First-principles data

TASK on r²SCAN geometries predicts that InP (F-43m) with Zr on 3.12% of the In sites (6.1×10²⁰ cm⁻³) (periodic array of neutral dopants, at the undoped r2SCAN+rVV10 lattice, site symmetry -42m, no spin-orbit coupling) (remark: not checked against measurements; another form is close in energy, and other methods may prefer it) has a share of the conduction band edge on Zr of 0.2 % and a spin splitting of the conduction band edge (minority minus majority) of 0.012 eV.